Simulation summary

When CaIrGaSn (space group Cmc2$_1$, orthorhombic) is calculated with r2SCAN, the longest Ga–neighbour distance in the first coordination sphere is 3.267 angstrom.
When Sr$_3$Ga$_2$As$_4$ (space group C2/c, monoclinic) (under biaxial strain of -0.8% in the (100) plane) is calculated with HSE06, the longest Ga–neighbour distance in the first coordination sphere is 2.539 angstrom and the out-of-plane strain normal to (100) is 0.521 %.
We ran HSE06 on In$_5$Ga$_3$P$_4$As$_4$ (space group Cm, monoclinic) (under biaxial strain of +1% in the (010) plane) and found that its longest Ga–neighbour distance in the first coordination sphere is 2.518 angstrom and its out-of-plane strain normal to (010) is -0.701 %.
We ran r2SCAN on β-AgGaO$_2$ (under biaxial strain of -0.5% in the (100) plane) and found that its longest Ga–neighbour distance in the first coordination sphere is 1.853 angstrom and its out-of-plane strain normal to (100) is 0.955 %.
We ran r2SCAN on In$_3$GaTe$_2$S$_2$ (space group F222, orthorhombic) (P = 1.5 GPa) and found that its longest Ga–neighbour distance in the first coordination sphere is 3.451 angstrom and its volume change is -5.279 %.
When InGaB$_2$As$_4$ (space group Cm, monoclinic) (P = 5 GPa) is calculated with r2SCAN, the longest Ga–neighbour distance in the first coordination sphere is 2.469 angstrom and the volume change is -4.843 %.
When W$_4$CuAgGa$_2$ (space group Pm, monoclinic) (under biaxial strain of +1.5% in the (001) plane) is calculated with r2SCAN, the longest Ga–neighbour distance in the first coordination sphere is 3.228 angstrom and the out-of-plane strain normal to (001) is -1.612 %.
When Sr$_2$GaP$_2$O$_8$F$_2$ (space group P2$_1$/c, monoclinic) (under biaxial strain of +1.5% in the (001) plane) is calculated with r2SCAN, the longest Ga–neighbour distance in the first coordination sphere is 1.984 angstrom and the out-of-plane strain normal to (001) is -1.217 %.
We ran r2SCAN on Sc2Ga4AlInO12 (space group C2) (-1% uniaxial strain along [100]) and found that its longest Ga–neighbour distance in the first coordination sphere is 1.892 angstrom and its average lateral strain is 0.309 %.
When In$_3$GaTeS$_3$ (space group Pm, monoclinic) (under biaxial strain of +0.5% in the (001) plane) is calculated with r2SCAN, the longest Ga–neighbour distance in the first coordination sphere is 2.702 angstrom and the out-of-plane strain normal to (001) is -0.172 %.
We ran HSE06 on GaAl3P2As2 (space group Amm2) (-1.6% biaxial strain in the (010) plane) and found that its longest Ga–neighbour distance in the first coordination sphere is 2.436 angstrom and its out-of-plane strain normal to (010) is 1.002 %.
We ran r2SCAN on InGaSTe (space group Ima2, orthorhombic) (P = 1.5 GPa) and found that its longest Ga–neighbour distance in the first coordination sphere is 3.395 angstrom and its volume change is -6.551 %.